Calculated properties

According to HSE06 hybrid DFT, Mn on Si's site in 3C-SiC (F-43m) (3C polytype, charge +1, spin 1, about Td symmetry, nucleus: Si with 4 C at 1.88 to 1.89 Å, 5.34 Å from the atom with the most spin, mean of 12 alike) (remark: may be spin-contaminated; the isotropic part lacks core polarization) has an eigenvalue of A(²⁹Si) closest to zero of -0.68 MHz, a ²⁹Si principal hyperfine coupling constant (intermediate in magnitude) of -0.68 MHz and a silicon-29 hyperfine interaction along the principal axis of strongest coupling of -0.98 MHz.